{"formula": "Pd2AsO4", "sg": "P-1", "xc": "r2SCAN", "n(O 2p) per atom summed over filled states": 4.9, "DOS-weighted average of E − EF over occupied O 2p states [eV]": -4.41}
{"formula": "CsPbCo2Br8", "sg": "R-3", "xc": "HSE06", "calculated direct band gap [eV]": 0.34}
{"formula": "Na3Pu3TeS8", "sg": "R-3m", "xc": "r2SCAN", "nearest-neighbour Te–S distance [angstrom]": 2.68, "nearest-neighbour Pu–S distance [angstrom]": 2.80, "nearest-neighbour Na–S distance [angstrom]": 2.93}
{"formula": "TmPt3", "sg": "Pm-3m", "xc": "r2SCAN", "imaginary part of the interband dielectric function at 3 eV": 20, "imaginary part of the interband dielectric function at 5 eV": 12}
{"formula": "LaMgCrSnO6", "sg": "Pc", "xc": "r2SCAN+U", "pressure derivative of the band gap [meV/GPa]": 19.4, "calculated band gap volume deformation potential [eV]": -3.48, "calculated direct-gap volume deformation potential aV [eV]": -3.48, "log-log slope of magnetic moment versus volume": 0.13, "bulk modulus B [GPa]": 179}
{"formula": "La3Fe2", "sg": "C2/m", "xc": "r2SCAN", "44 component of the elastic stiffness tensor in Voigt notation [GPa]": 14.8, "55 component of the elastic stiffness tensor in Voigt notation [GPa]": 11.2, "66 component of the elastic stiffness tensor in Voigt notation [GPa]": 12.9, "15 component of the elastic stiffness tensor in Voigt notation [GPa]": 0.7, "25 component of the elastic stiffness tensor in Voigt notation [GPa]": 1.5, "35 component of the elastic stiffness tensor in Voigt notation [GPa]": -1.2}
{"formula": "LaPd3Au2", "sg": "P6/mmm", "xc": "r2SCAN", "average atomic basin volume of lanthanum from Bader analysis [Å3]": 21.6, "average atomic basin volume of palladium from Bader analysis [Å3]": 18.5, "average atomic basin volume of gold from Bader analysis [Å3]": 19.8}
{"formula": "SrFe2AsN", "sg": "Cmcm", "xc": "r2SCAN", "nearest-neighbour Fe–N distance [angstrom]": 1.84, "nearest-neighbour Fe–As distance [angstrom]": 2.51, "nearest-neighbour Sr–N distance [angstrom]": 2.69}
{"formula": "Zn5Ga6Al", "sg": "C2/m", "xc": "r2SCAN", "average net Bader charge per Zn atom [e]": 0.05, "average net Bader charge per Ga atom [e]": -0.20, "average net Bader charge per Al atom [e]": 0.96}
{"formula": "Ti9S2", "sg": "I41/amd", "xc": "r2SCAN", "net magnetization [Bohr magnetons per atom]": 0.05}
{"formula": "Ni2CrV3(PO4)6", "sg": "P1", "xc": "r2SCAN+U", "conduction-band effective mass at 12° from the c axis [m_0]": 14, "electron effective mass at 11° from the normal to the bc plane [m_0]": 24, "effective electron mass at 15° to the b* axis [m_0]": 33}
{"formula": "Tl2NpF6", "sg": "Cmcm", "xc": "r2SCAN", "energy above hull (E_hull) [meV per atom]": 0.0, "E_coh [eV atom⁻¹]": 4.64, "mass density [g/cm^3]": 8.05, "formation energy per atom including spin-orbit coupling [eV atom⁻¹]": -3.063}